Computed values

[rev-vdW-DF2] SiO adsorbate on RuAl(100), Al-terminated: shortest bond from adsorbate O to surface Al = 1.96 Å, shortest bond from adsorbate Si to surface Al = 2.46 Å, O-Si bond length within the adsorbate = 1.77 Å